Pb$_{3}$Cd$_{3}$SSe$_{5}$ (space group #156); r²SCAN; conduction-band effective mass: 0.21 mₑ
TiCu2Al (space group P63/mmc); PBEsol; heat of formation: -0.3 eV per atom
Ag$_{2}$CuAsSe$_{4}$ (space group #42); PBEsol; average DOS within approximately ±0.4 eV of the Fermi level: 0.441 states/eV per atom; energy per atom referenced to the I$\bar{4}$ atomic arrangement: 24.73 meV/atom
Ni$_{3}$Sb$_{2}$ (space group #72); PBEsol; incompressibility: 131 GPa
HfNb$_{2}$CrC$_{4}$ (space group #12); r²SCAN; crystal density: 8.647 g/cm³; mean distance to the closest neighbouring atom: 2.175 angstrom; a-axis lattice constant: 10.44 angstrom; b-axis length: 3.167 angstrom; cell parameter along the c axis: 5.481 angstrom; conventional-cell β: 100.2 °
La$_{2}$CoPtGa$_{4}$Al$_{8}$ (space group #139); PBEsol; computed energy gap: 0.0 eV
Ni2CoCuSn4 (space group P-3m1); PBEsol; lowest zone-center optical phonon frequency (negative if imaginary): 85.94 cm⁻¹
CaMnRuSi2 (space group I-4m2), spins parallel; HSE06; computed energy gap: 0.0 eV
LGSe (space group #115); PBEsol+D3(BJ); VRH shear modulus G: 16.24 GPa; VRH Young's modulus: 43.61 GPa; elastic modulus C$_{11}$: 96.61 GPa; elastic modulus C$_{12}$: 16.15 GPa; elastic modulus C$_{13}$: 33.35 GPa
MgMnZn$_{2}$N (space group #123); OFR2 (remark: not the ground state; doubtful: it includes the strain energy of another functional's geometry); heat of formation: 0.1 eV per atom
Ca$_{3}$SnF$_{2}$ (space group #63), at 1.5 GPa; HSE06; a-axis lattice constant: 8.929 angstrom; b-axis length: 11.50 angstrom; cell parameter along the c axis: 5.244 angstrom; crystal density: 3.416 g/cm³; mean distance to the closest neighbouring atom: 2.446 angstrom; shortest bond length from Sn to its first coordination sphere: 3.305 angstrom
Ti2Co3Ni2Al3 (space group P4mm); MN15-L (remark: doubtful); average DOS within approximately ±0.2 eV of the Fermi level: 0.456 states/eV per atom; spin polarisation in the vicinity of the Fermi level: 18.37 %; largest atomic spin magnetic moment: 1.735 μB
C$_{12}$H$_{11}$Cl$_{3}$CoN$_{6}$ (space group #2), at 1 GPa; OFR2; largest atomic spin magnetic moment: 2.465 μB
Ag$_{2}$MnGaSe$_{4}$ (space group #40); r²SCAN; magnetic moment: 0.5 Bohr magnetons per atom
Ti$_{3}$Au$_{2}$In (space group #123); PET-OMat-S (machine-learned potential); incompressibility: 115 GPa
rocksaline MgMoN$_{2}$, under biaxial strain of +1.5% in the (0001) plane; PBEsol; static dielectric constant ε$_{0}$: 16
Pt$_{2}$Al$_{3}$ (space group #194); LDA; V/N: 17 Å3/atom
YCoZn4 (space group F-43m); r²SCAN; V/N: 15 Å3/atom
InAl2P2Sb (space group Cm); r²SCAN+SOC; computed energy gap: 1.3 eV
CsSe$_{3}$ (space group #2), uniaxial [001] strain of +0.8%; PBE0; computed energy gap: 2.5 eV
TaNb$_{3}$N$_{4}$ (space group #15); r²SCAN; average DOS within approximately ±0.4 eV of the Fermi level: 0.186 states/eV per atom; energy per atom referenced to the Pmm2 atomic arrangement: -1.096 meV/atom
Si3Ge5 (space group R3m), +3% biaxial strain in the (0001) plane, other dimensions held; B3PW91; computed energy gap: 1.0 eV
SbTeSe$_{4}$ (space group #10); rev-vdW-DF2; V/N: 27 Å3/atom
W$_{3}$Pt$_{2}$ (space group #194); PBEsol; computed energy gap: 0.0 eV